Simulation summary

Calculations on a surface Co atom (bonded to 7 Si, and to P of the adsorbate; 0.2 Å below the adsorbate-free surface's top heavy atom) beside intact adsorbed PCl3 on bare CoSi2(111), ending in a Si-Co-Si trilayer (coverage 0.91 per nm²) with RPBE ΔSCF on r²SCAN+rVV10 geometries (remark: its lab check passed, but had no case like this; at best metastable, as a reacted form is lower) yield a Co 2p3/2 chemical shift referenced to the substrate's own Co 2p3/2 line of 0.16 eV. Calculations on interstitial As in Mg3CdTe4 (P-43m) (an ordered alloy, with the pure elements as reservoirs) with HSE (remark: a lower state may be missing; the guest may have taken a host atom's site; not checked against measurements) yield a formation energy (charge +3, Fermi level at VBM) of 0.35 eV. With r²SCAN, we obtain for a Zn atom (bonded to 5 O; to 4 O without the defect; 3.44 Å from the defect) at interstitial H (charge -1; as a hydroxyl; nearest metals Zn at 2.4 Å, In at 2.5 Å, Zn at 2.6 Å, In at 2.7 Å and Zn at 2.7 Å) in amorphous indium zinc oxide with an atomic In:Zn ratio of 1:2 (remark: such values missed their lab check; a learned potential made the glass; it may ionize in a larger cell; metals trap two of the electrons, and in HSE06 such forms are almost never as stable as charge +1) a ⁶⁷Zn C_Q of 14.2 MHz and an asymmetry ηQ of the quadrupole coupling tensor of 0.86. Calculations on the complex formed by substitutional Ti on the Si site and substitutional F on the C site in 4H-SiC (4H polytype, charge 0, spin 1/2, on the hexagonal site of Si and the quasi-cubic site of C, about Cs symmetry, nucleus: C with 4 Si at 1.89 to 1.93 Å, 3.48 Å from the atom with the most spin, mean of 2 alike) with r²SCAN on HSE06 geometries yield a local spin population from Voronoi analysis of 0.036 electrons. With B3LYP-D4/C-PCM, we obtain for the first transition state in the aqueous cleavage of the Si-O bond of Si(OH)2F-OH by HF2⁻ with NH4⁺ (3 further explicit waters, etchant at 1 mol/L, its parts already together, associative path; at this point: Si-F forms and H transfer) a Si–O distance to the leaving group of 1.654 Å, a magnitude of the imaginary vibrational frequency of 184 cm⁻¹, a length of the partially formed Si-F bond of 2.205 Å and an angle between the incoming and leaving groups at the reaction center of 82 degrees. With r²SCAN with semicore states, we obtain for an In atom (bonded to 5 O at 2.03 to 2.27 Å) in amorphous mixed oxide of indium, gallium and zinc in the atomic proportions 3:1:1 (pristine structure from quench run 5) (remark: such values missed their lab check, which had only other elements; a learned potential made the glass) a QCC C_Q for In-115 of -238 MHz. Calculations on the reaction OCFO* → CO2* + F* on Ir(100) with harmonic transition-state theory on optB88-vdW//rev-vdW-DF2 (remark: the same calculation in rev-vdW-DF2 missed its lab check on barriers; the saddle is mainly another motion than the bond's breaking) yield a log10 of the forward rate constant in s⁻¹ at 200 °C of 3.6, a log10 of the forward rate constant in s⁻¹ at 300 °C of 5.3, a log10 of the forward rate constant in s⁻¹ at 400 °C of 6.5 and a log₁₀(k_−1/s⁻¹), reverse step, per site with θ = 1 for each reacting adsorbate, T = 300 °C of 6.8. With HISS, we obtain for H_i in a-Sn-Zn-O (Sn:Zn = 1:1) (EF at CBM, ½H2 as reference state, 155-atom structure no. 3) (remark: a learned potential made the glass; the activation energy is too high, to judge by measurements on In-Ga-Zn oxides) an E_f + Em (lowest formation energy, long-range migration barrier), q = +1 of 0.48 eV. With HSE06 on r²SCAN+rVV10 geometries, we obtain for Si-doped layered hexagonal AlN with charge-compensating cation vacancies (Si on 6.25%, vacancies on 2.08% of cation sites), layers held flat (epitaxially strained to the (0001) plane of the wurtzite phase at +1% biaxial strain, single Al44Si3N48 SQS) (remark: not checked against measurements) a total energy relative to the wurtzite-structure film of 335.1 meV per formula unit. With r²SCAN on r²SCAN+rVV10 geometries, we obtain for a free-standing (100) slab of polar orthorhombic (Pca21) Hf0.5Zr0.5O2 with 6 cation layers (polar c axis, alternate Hf and Zr layers, 1 × 2 in-plane cell, bare surfaces, 1 Ba-for-Hf substitution and 1 O vacancy per 51 Å² cell, dopants in the next-to-outermost cation plane at the face that had the lower vacuum level before doping) (remark: the same calculation in r2SCAN+rVV10 missed its lab check; includes a lasting rearrangement of the host) an E_seg(Ba) from mid-film, negative when favorable of -0.675 eV per Ba. Calculations on InP (F-43m) with Hg on 3.12% of the In sites (6.1×10²⁰ cm⁻³) (periodic array of neutral dopants, at the undoped r2SCAN+rVV10 lattice, no spin-orbit coupling) with LAK on r²SCAN geometries (remark: the same calculation in HSE06 missed its lab check) yield an increase in the optical gap ΔEg,opt (undoped host, rigid bands, equal hole density) of 0.315 eV, an optical mass m_opt of the pristine host in the rigid-band approximation (RBA) at equivalent hole doping of 0.551 m_e and an unscreened ħω_p (undoped host, rigid bands, same hole concentration) of 1.24 eV. With r²SCAN+rVV10 on rescaled rev-vdW-DF2 geometries, we obtain for Rh in place of one Si atom in the top plane of the Si/Ti-terminated TiSi(210) surface (axes b < c < a) (remark: the same calculation in rev-vdW-DF2 missed its lab check on pure metals) an E_sub (Rh replacing Si, solid Rh and Si as references) of 1.25 eV and an energy change on moving the impurity to this site from an equivalent site 5.0 Å below the surface of 0.27 eV. With rev-vdW-DF2, we obtain for gaseous Pt(C10H5F7NO)2 (C10H5F7NO has SMILES [O-]C(=Cc1ccccn1)C(F)(F)C(F)(F)C(F)(F)F) (from the solid, SG P21/c, 2 formula units in the primitive cell, packing transferred from the Pd analogue (hypothetical)) a lowest harmonic wavenumber of 11 cm⁻¹. Calculations on zinc blende AlN with Zn on 25% of the cation sites and Sn on 25% of the cation sites (stress-free, one quasi-random Al24Zn12Sn12N48 cell) with r²SCAN (remark: not checked against measurements) yield a lattice parameter a of 4.565 Å. Calculations on an In atom (bonded to 5 O at 2.05 to 2.14 Å) in amorphous In-Ga oxide (In:Ga = 3:1) (defect-free, quenched sample 8) with LAK on r²SCAN geometries (remark: such values missed their lab check, which had only other elements; a learned potential made the glass) yield a QCC C_Q for In-115 of -99 MHz. With r²SCAN with semicore states, we obtain for a Ga atom (bonded to 4 O at 1.81 to 1.87 Å) (the lower in coupling of 2 such) in amorphous gallium zinc oxide with an atomic Ga:Zn ratio of 1:2 (pristine structure from quench run 5) (remark: such values missed their lab check; a learned potential made the glass) a ⁷¹Ga quadrupole coupling constant (C_Q) of -12.7 MHz.